* zinc sulfide (P63mc, hexagonal), wurtzite structure, in tension along [10-10], other stresses relaxed: RPBE (remark: not checked against measurements) engineering tensile strain at peak stress 12.5 %
* F-bearing amorphous HfO2, rearranged, recoil ejection of HfF from the surface, kick along the outward normal to the group HfF as a whole, which has 2 Hf-O and 3 Hf-F bonds to the surface and whose Hf lies 1.90 Å below the highest atom, 1.19 nm² cell at 0 K: r2SCAN (remark: a learned potential made the glass; on a coarse k-mesh that may miss the band edges) calculated slab band gap before the recoil 4.32 eV
* In2O3 in the amorphous phase, O atom (bonded to 4 In; 3.56 Å from the defect) at interstitial H (charge -1; as a hydroxyl; nearest metals In at 2.6 Å, In at 2.7 Å, In at 2.8 Å, In at 3.5 Å and In at 3.6 Å): r2SCAN (remark: such values missed their lab check; a learned potential made the glass; the structure isn't a minimum in HSE06; it may ionize in a larger cell; metals trap two of the electrons, and in HSE06 such forms are almost never as stable as charge +1; includes a lasting rearrangement of the glass) ¹⁷O C_Q 2.61 MHz, EFG asymmetry parameter η 0.89
* solid Gd(C2H12B2N)3(thf) (C2H12B2N has SMILES [BH3-][N+]([BH3-])(C)C), molecular crystal, space group Pca21, 8 formula units per primitive cell, an ordered model of a disordered crystal: rev-vdW-DF2 ρ_calc 1.321 g/cm³, shortest lattice parameter 10.249 Å, intermediate lattice parameter 20.319 Å, maximum cell length 21.471 Å
* SnSSe (S-Sn-Se from the bottom) on PtSe2 bilayer in AbC CbA stacking, sites lettered from the bottom, anions in capitals, strained to a common lattice: LDA (remark: not checked against measurements; rough, as the gap is nearly or fully closed) E_tot − E_tot(AbC AcB stacking) 78.93 meV per unit cell, van der Waals gap (distance between facing atomic planes) 3.575 Å, dipole potential step (upper vacuum relative to lower vacuum) 302.9 mV
* regular Si-O bond near the interface of SiO2 on GaN(1-100), 1.3 Å into the amorphous SiO2 from interface 1, total charge 0, reaction: Si-O + HF → Si-F + H-O: r2SCAN (remark: one path at one site in one model; not checked against measurements) forward activation energy 1.65 eV, reverse energy barrier 0.75 eV, reaction energy 0.90 eV
* the reaction Rh(hfac)(CO)2* → Rh(CO)2* + hfac* on Rh(211) precovered with 5.6 CO per nm², 1.78 nm² cell, hfac: hexafluoroacetylacetonate: r2SCAN+rVV10//rev-vdW-DF2 (remark: the same calculation in rev-vdW-DF2 missed its lab check on clean surfaces' barriers; the barrier may be too high, as the path starts above the reactants' lowest state; DFT didn't follow the whole path; the slab's lower magnetic state isn't used; it binds differently on the clean surface; the clean surface's value is doubtful) coverage-induced shift of the transition-state energy from its clean-surface value, both relative to the gas phase 2.11 eV
* adsorbate-free Co(0001), Ga atom (in C2H6Ga; bonded to 2 C, and to 3 Co of the surface) of the adsorbed product of the step GaMe3 → GaMe2* + Me*, coverage 1.19 per nm²: RPBE ΔSCF on r2SCAN+rVV10 geometries (remark: not checked against measurements; the product may have lower forms) work-function-corrected Ga 2p3/2 core-level shift relative to Ga bonded to 3 C in gaseous GaMe3 (adsorbate-free surface Φ added) -2.09 eV
* amorphous InGaZnO4 with 6.9 OH per nm², band of the bend of OH bonded to Ga and In (the lower in wavenumber of 2 such; one mode per cell) at the reacting site after the step O-SiH2(NHtBu)* + H2O → O-SiH2(OH)* + tBuNH2 (earlier: SiH2(NHtBu)2 binds at O-H and loses NHtBu as tBuNH2), 1.2 nm² cell: PBEsol (remark: not checked against measurements; one small patch, and a learned potential made the glass; the product may have lower forms) per-cell infrared absorption intensity for light polarized normal to the surface 5.2 km/mol
* diamond cubic Si (Fd-3m), As on Si's site next to Te on Si's site, in its lowest form at each charge: r2SCAN (remark: the pair may not be bound) lowest principal value of the defect elastic dipole, q = +2, Fermi energy at the valence-band maximum (expansion positive) 8.0 eV, middle principal elastic dipole moment at charge +2, Fermi level at VBM (sign convention: positive expands the crystal) 8.0 eV, largest elastic dipole eigenvalue at charge +2, Fermi energy at the valence-band maximum (positive if the lattice expands) 16.1 eV
* non-crystalline Ga-Zn oxide of metal composition Ga:Zn = 1:2, O atom (bonded to 1 Ga and 2 Zn; 3.28 Å from the defect) at an O vacancy holding one H (charge -1; as H on metal; the missing O was bonded to 3 Ga; nearest metals Ga at 1.5 Å, Ga at 1.9 Å, Ga at 2.0 Å, Zn at 2.5 Å and Zn at 3.4 Å): LAK on r2SCAN geometries (remark: such values missed their lab check; a learned potential made the glass; it may ionize in a larger cell; metals trap two of the electrons, and in HSE06 such forms are almost never as stable as charge +1) ¹⁷O C_Q 5.20 MHz
* zinc-blende GaP (F-43m), interstitial In, in the lowest form on its migration path: HSE06 (remark: a rival form or path lies close; not checked against measurements) lowest principal value of the defect elastic dipole, q = +1, Fermi energy at the valence-band maximum (expansion positive) 16.5 eV, middle principal elastic dipole moment at charge +1, Fermi level at VBM (sign convention: positive expands the crystal) 17.3 eV, largest elastic dipole eigenvalue at charge +1, Fermi energy at the valence-band maximum (positive if the lattice expands) 17.3 eV
* loss of one H atom from adsorbed CH3CH(CH3)OH to the Ir(111) surface, leaving CH3CH(CH3)O* and H*, at a CO precoverage of 7.8 per nm², 1.03 nm² cell: harmonic transition-state theory on optB88-vdW//rev-vdW-DF2 (remark: the same calculation in rev-vdW-DF2 missed its lab check on clean surfaces' barriers; the layer rearranges into a higher form than its reference, and a lower one may exist; may be too fast, as any rise to the separated fragments isn't counted) log10 of the rate constant of the forward reaction in s⁻¹ at 200 °C 5.6, log10 of the rate constant of the forward reaction in s⁻¹ at 300 °C 6.8, log10 of the rate constant of the forward reaction in s⁻¹ at 400 °C 7.7
* amorphous In-Ga-Zn-O (In:Ga:Zn = 1:3:6), O atom (bonded to 1 Ga and 3 Zn; 3.28 Å from the defect) at interstitial H (charge +1; as a hydroxyl; nearest metals Zn at 2.4 Å, Zn at 2.4 Å, Zn at 2.5 Å, In at 2.8 Å and Ga at 2.8 Å): r2SCAN (remark: not checked against measurements; a learned potential made the glass; includes a lasting rearrangement of the glass; without the cell's charged background, about 0.2 eV higher per unit of positive charge; with the core hole its sign may differ) O 1s binding energy shift without final-state effects, relative to the O average in the defect-free film 0.15 eV, change in the atom's initial-state O 1s binding energy on introducing the defect 0.15 eV
* wurtzite aluminum nitride (P63mc, hexagonal), interstitial nickel, charge +1, 1 unpaired electron, no free-carrier scattering, 1e20 defects/cm³: HSE06 (partly with r2SCAN force constants) + T-matrix and Boltzmann transport (remark: the same calculation in r2SCAN missed its lab check on dopants that give free carriers; the defect's scattering is probably a little low; leaves out scattering by the defect's spin or reorientation) κ_L (⊥ c, 300 K) 115 W/(m·K), c-axis lattice thermal conductivity κ_L at 300 K 117 W/(m·K)
* a regular C-C bond with added H and OH near the interface of SiO2 on the polar faces of 4H-SiC (model 4), 1.1 Å into the 4H-SiC from interface 1, the Si face, (0001), of 4H-SiC against SiO2: HSE06 (remark: one site in one model; a lower structure may be missing; not checked against measurements) binding energy (positive if bound) relative to a free H atom and a free OH radical (charge 0 before and after) 2.98 eV, binding energy (positive if bound) relative to a free H atom and a free OH radical (Fermi level at mid-gap of 4H-SiC) 2.98 eV
* gas-phase dissociative ionization e⁻ + TeCl(OtBu) → TeCl⁺ + OtBu + 2 e⁻: ωB97M-V//ωB97X-D3(BJ) (remark: not checked against measurements) thermochemical threshold E_th(0 K) 11.15 eV
* non-crystalline Ga-Zn oxide of metal composition Ga:Zn = 5:1, O atom (bonded to 3 Ga at 1.85 to 1.97 Å), defect-free, quenched sample 4: r2SCAN (remark: such values missed their lab check; a learned potential made the glass) ¹⁷O C_Q 3.44 MHz, EFG asymmetry parameter η 0.61
* Al(C2H5)Cp adsorbed on Al-terminated NiAl(100): RPBE//rev-vdW-DF2 (remark: the same calculation in rev-vdW-DF2 missed its lab check; an adsorbate's ring lies on the surface, and has nearly left its metal) formation energy relative to Al(s), CH4(g) and H2(g) 7.12 eV
* adsorbate-free W(110), W atom (in F4W; bonded to 4 F, and to W of the surface) of the adsorbed product of the step WF5* → WF4* + F* (earlier: WF6 dissociates at its bond to F), coverage 0.88 per nm²: r2SCAN ΔSCF on r2SCAN+rVV10 geometries (remark: not checked against measurements; the product may have lower forms; less sure for a transition metal in a compound) work-function-corrected W 4f7/2 binding energy shift vs. W with 6 bonded F neighbours in WF6 vapour (Φ of the adsorbate-free surface added) -8.04 eV, W 4f7/2 binding-energy shift excluding final-state relaxation, with the pre-adsorption surface work function added (reference: W bonded to 6 F in gas-phase WF6) -3.54 eV, final-state (FS) term of the W 4f7/2 CLS (ref. W bound to 6 F in WF6 gas, adsorbate-free surface WF added) -4.50 eV
* diamond-cubic Ge (Fd-3m), N on Ge's site next to a vacancy of Ge, at the measured lattice, charge 0, spin 1/2, about Cs symmetry, nucleus: Ge with 4 Ge at 2.45 to 2.47 Å, 2.47 Å from the atom with the most spin, mean of 2 alike: PBEsol on HSE06 geometries (remark: probably depends on the cell's size; sensitive to the k-mesh; rough, as it's sensitive to the k-mesh; the isotropic part lacks core polarization) a_iso(⁷³Ge) -8.29 MHz, anisotropic ⁷³Ge hyperfine coupling constant b (A∥ = a + 2b) -1.83 MHz
* 8-formula-unit perovskite BaZrO3 supercell with 1 Bi_Ba and 1 K_Ba, lowest arrangement found, stress-free, space group Pm: r2SCAN+rVV10 (remark: not checked against measurements) average bond length at the Zr sites 2.098 Å, shortest Zr–X bond (X = any bonded atom) 2.016 Å, effective coordination number (ECN) of zirconium 5.9, maximum displacement of zirconium atoms from their ideal sites 0.14 Å, maximum displacement of oxygen atoms from their ideal sites 0.37 Å
* unsupported ZnO(110) film (NaCl structure, Fm-3m, 10 cation layers), 2×2 cell, with 3 H2O taken up on each face per 51 Å² cell: r2SCAN+rVV10 (remark: this method missed its lab check) surface formation energy (mean of both faces, relative to the crystal and free H2O at 0 K) 0.13 J/m², [E(slab + n H2O) − E(bare slab) − n E(H2O)]/n -2.017 eV
* alpha-tellurium dioxide, gold-for-tellurium substitution: r2SCAN r_min(Au–O), charge state q = -3 2.04 Å, displacement of Au from the lattice site in charge state -3 0.98 Å, r_min(Au–O), charge state q = -5 2.10 Å, displacement of Au from the lattice site in charge state -5 0.90 Å